compound & case & functional & remark & result \\
\hline
amorphous Ga$_{2}$O$_{3}$ & Ga atom (bonded to 4 O; 2.96 Å from the defect) at an O vacancy (charge 0; the missing O was bonded to 3 Ga; nearest metals Ga at 1.4 Å, Ga at 1.7 Å, Ga at 2.3 Å, Ga at 3.0 Å and Ga at 3.6 Å) & DFT (r2SCAN) & such values missed their lab check; a learned potential made the glass; the sign means little, as η is near 1 & nuclear quadrupole coupling constant C_Q of ⁷¹Ga 15.3 MHz; electric field gradient asymmetry parameter 0.92 \\
a-GaZnO (Ga:Zn = 5:1) & Ga atom (bonded to 5 O; 2.77 Å from the defect) at an O vacancy holding two H (charge +2; as one H on metal and a hydroxyl; the missing O was bonded to 3 Ga; nearest metals Ga at 1.8 Å, Ga at 1.8 Å, Ga at 2.5 Å, Ga at 3.3 Å and Ga at 3.4 Å) & HSE06 on r2SCAN geometries & such values missed their lab check; a learned potential made the glass & nuclear quadrupole coupling constant C_Q of ⁷¹Ga 23.0 MHz \\
amorphous In-Ga-Zn-O (In:Ga:Zn = 2:1:1) & Ga atom (bonded to 4 O; to 5 O without the defect; 2.17 Å from the defect) at an O vacancy (charge +2; the missing O was bonded to 1 In, 2 Ga and 1 Zn; nearest metals In at 1.9 Å, Ga at 2.2 Å, Zn at 2.2 Å, Ga at 2.3 Å and Zn at 2.9 Å) & HSE06 on r2SCAN geometries & such values missed their lab check; a learned potential made the glass & nuclear quadrupole coupling constant C_Q of ⁷¹Ga -10.7 MHz \\
amorphous In-Ga-Zn-O (In:Ga:Zn = 2:3:1) & Ga atom (bonded to 5 O at 1.84 to 2.27 Å), defect-free, quenched sample 8 & LAK on r2SCAN geometries & such values missed their lab check; a learned potential made the glass & nuclear quadrupole coupling constant C_Q of ⁷¹Ga 17.7 MHz \\
amorphous Ga-Zn oxide (Ga:Zn = 2:1) & Ga atom (with a share of the trapped electrons; neighbours O at 1.87, 1.89 and 1.97 Å; nearest metal Ga at 2.43 Å; 3.09 Å from the defect) at interstitial H (charge -1; as a hydroxyl; nearest metals Ga at 2.5 Å, Ga at 2.5 Å, Ga at 2.6 Å, Ga at 3.0 Å and Ga at 3.1 Å) & HSE06 on r2SCAN geometries & such values missed their lab check; a learned potential made the glass; metals trap two of the electrons; includes a lasting rearrangement of the glass; the sign means little, as η is near 1 & nuclear quadrupole coupling constant C_Q of ⁷¹Ga 24.0 MHz; electric field gradient asymmetry parameter 0.87 \\
a-GaZnO (Ga:Zn = 1:2) & Ga atom (bonded to 4 O at 1.84 to 1.88 Å), defect-free, quenched sample 4 & LAK on r2SCAN geometries & such values missed their lab check; a learned potential made the glass & nuclear quadrupole coupling constant C_Q of ⁷¹Ga -17.8 MHz \\
a-InGaO (In:Ga = 2:1) & Ga atom (neighbours O at 1.83, 1.91 and 1.92 Å; H at 1.53 Å; nearest metal Ga at 3.16 Å; 1.53 Å from the defect) at an O vacancy with one H 4.1 Å away (charge -1; as H on metal; the missing O was bonded to 1 In and 2 Ga; the metals nearest to the vacant site are In at 1.6 Å, In at 1.6 Å, In at 2.9 Å, In at 3.2 Å and Ga at 3.5 Å) & HSE06 on r2SCAN geometries & such values missed their lab check; a learned potential made the glass; metals trap two of the electrons, and in HSE06 such forms are almost never as stable as charge +1 & nuclear quadrupole coupling constant C_Q of ⁷¹Ga -35.5 MHz; electric field gradient asymmetry parameter 0.23 \\
a-InGaO (In:Ga = 1:5) & Ga atom (bonded to 4 O; 2.84 Å from the defect) at an O vacancy holding one H (charge -1; as H on metal; the missing O was bonded to 1 In and 2 Ga; nearest metals Ga at 1.3 Å, Ga at 1.8 Å, In at 2.4 Å, Ga at 3.1 Å and Ga at 3.6 Å) & HSE06 on r2SCAN geometries & such values missed their lab check; a learned potential made the glass; the structure isn't a minimum in HSE06; it may ionize in a larger cell; metals trap two of the electrons, and in HSE06 such forms are almost never as stable as charge +1 & nuclear quadrupole coupling constant C_Q of ⁷¹Ga 19.2 MHz \\
amorphous In-Ga-Zn-O (In:Ga:Zn = 3:2:1) & Ga atom (bonded to 4 O at 1.83 to 1.89 Å) (the lower in coupling of 2 such), defect-free, quenched sample 8 & r2SCAN with semicore states & such values missed their lab check; a learned potential made the glass & nuclear quadrupole coupling constant C_Q of ⁷¹Ga -20.0 MHz \\
a-InGaO (In:Ga = 1:2) & Ga atom (bonded to 4 O at 1.79 to 1.93 Å), defect-free, quenched sample 6 & r2SCAN with semicore states & such values missed their lab check; a learned potential made the glass & nuclear quadrupole coupling constant C_Q of ⁷¹Ga 26.6 MHz \\
a-GaZnO (Ga:Zn = 1:1) & Ga atom (bonded to 4 O; to 5 O without the defect; 2.75 Å from the defect) at interstitial H (charge -1; as a hydroxyl; nearest metals Ga at 2.5 Å, Zn at 2.6 Å, Zn at 2.7 Å, Ga at 2.7 Å and Ga at 3.6 Å) & LAK on r2SCAN geometries & such values missed their lab check; a learned potential made the glass; metals trap two of the electrons; includes a lasting rearrangement of the glass & nuclear quadrupole coupling constant C_Q of ⁷¹Ga -4.5 MHz \\
amorphous In-Ga oxide (In:Ga = 1:1) & Ga atom (bonded to 4 O; 3.70 Å from the defect) at an O vacancy (charge 0; the missing O was bonded to 3 Ga; nearest metals Ga at 1.4 Å, Ga at 1.9 Å, Ga at 2.3 Å, In at 3.4 Å and Ga at 3.7 Å) & HSE06 on r2SCAN geometries & such values missed their lab check; a learned potential made the glass & nuclear quadrupole coupling constant C_Q of ⁷¹Ga 13.9 MHz \\